First-principles data

Q: What does DFT-r2SCAN give for HfTiZnIn (#99)?
A: The resistivity times mean free path along worst axis is 30.2 ×10⁻¹⁶ Ω m² and the spin polarisation of current is -9 %.

Q: What does DFT-r2SCAN give for LaEuAl2O6 (#44)?
A: The formation energy is -3.44 eV per atom.

Task: estimate the DFT-r2SCAN result for Mg6IrPd5 (#65).
Answer: mean Bader charge (Mg) 1.59 e, mean Bader charge (Ir) -2.23 e and mean Bader charge (Pd) -1.46 e

Task: estimate the DFT-r2SCAN result for diniobium trioxide (Nb2O3) (#15).
Answer: colour CIELAB (L*) 67, colour CIELAB (a*) 0.00, colour CIELAB (b*) -1 and colour CIELAB (C*) 1

Task: estimate the DFT-r2SCAN result for Zr3C2N (C2/c).
Answer: interband ε2 (0.5 eV) 20, interband ε2 (0.75 eV) 6.4, interband ε2 (1 eV) 3.6, interband ε2 (1.25 eV) 6.0, interband ε2 (1.5 eV) 5.3 and interband ε2 (2 eV) 4.7

Q: What does DFT-r2SCAN give for Na4LiPa3S8 (R-3m)?
A: The mean Bader basin volume (Na) is 9.3 Å³, the mean Bader basin volume (Li) is 4.1 Å³, the mean Bader basin volume (Pa) is 20.3 Å³ and the mean Bader basin volume (S) is 32.9 Å³.

Task: estimate the DFT-r2SCAN result for Co2MoGa (#123).
Answer: formation energy -0.06 eV per atom

Q: What does DFT-r2SCAN give for LaAgIn2 (#139)?
A: The reflectance (450 nm) is 58 %, the reflectance (550 nm) is 67 %, the reflectance (633 nm) is 68 % and the reflectance (650 nm) is 69 %.

Q: What does r2SCAN+rVV10 give for C4H32Ca3O26P2 (#2)?
A: The electrons per atom (filled shells, H 1s) is 0.4, the band centre from the valence band top (filled shells, H 1s) is -6.66 eV, the electrons per atom (filled shells, C 2p) is 2.2, the band centre from the valence band top (filled shells, C 2p) is -5.19 eV, the electrons per atom (filled shells, P 3p) is 1.3 and the band centre from the valence band top (filled shells, P 3p) is -4.82 eV.

Q: What does DFT-r2SCAN give for Pd9AlSn2 (#123)?
A: The reflectance (450 nm) is 63 %, the reflectance (550 nm) is 67 %, the reflectance (633 nm) is 65 % and the reflectance (650 nm) is 64 %.

Q: What does DFT-r2SCAN give for Ba2SrSeO6 (#225)?
A: The mean Bader charge (Ba) is 1.59 e, the mean Bader charge (Sr) is 1.58 e, the mean Bader charge (Se) is 2.90 e and the mean Bader charge (O) is -1.28 e.

Q: What does DFT-r2SCAN give for PdPt (#141)?
A: The mean interband ε2 from 800 to 2500 nm is 64.